Simulation summary

HfO8TiZr2 in Fmm2, F-for-O substitution (4-fold site), 1-in-16 replacement | DFT (r2SCAN) | total magnetic moment per cell 1 μ_B
L12 NiPt3, neutral Ni vacancy, supercell size: 32 atoms | hybrid DFT (HSE06) (remark: doubtful: the k-mesh, or the interpolation on it, may be too coarse) | total magnetic moment per cell 15.36 μ_B | largest single-site spin moment (m_max) 1.580 μ_B
Al2Ni3 in P4/mmm, Pd-for-Ni substitution (next to 4 Al and 10 Ni), 1-in-24 replacement | DFT-PBEsol (remark: doubtful) | total magnetic moment per cell 0.488 μ_B
MgSe2Zn in P3m1, neutral Mg vacancy, supercell size: 36 atoms | DFT-PBE (remark: doubtful: the moment doesn't fit the electron count, so bands are partly filled on this k-mesh) | total magnetic moment per cell 0.561 μ_B | largest single-site spin moment (m_max) 0.116 μ_B
MgO2Zn in R-3m, neutral Mg vacancy, supercell size: 32 atoms | DFT-PBE (remark: doubtful: the moment doesn't fit the electron count, so bands are partly filled on this k-mesh) | total magnetic moment per cell 0.591 μ_B | largest single-site spin moment (m_max) 0.101 μ_B
NiO in R-3m, Cl substituting for O, 1 in 14 | PW91 (remark: doubtful) | total magnetic moment per cell 0.001 μ_B | largest single-site spin moment (m_max) 1.324 μ_B
TiO2 in C2221, H substituting for O (site 3 of 3), 1 in 24 | WC (remark: doubtful: the moment doesn't fit the electron count, so bands are partly filled on this k-mesh) | total magnetic moment per cell 0.597 μ_B | largest single-site spin moment (m_max) 0.124 μ_B
HfS8Ti2Zr in Pm, Ta-for-Ti substitution (site 1 of 2), 1-in-4 replacement | DFT (r2SCAN) | total magnetic moment per cell 0.937 μ_B | largest single-site spin moment (m_max) 0.403 μ_B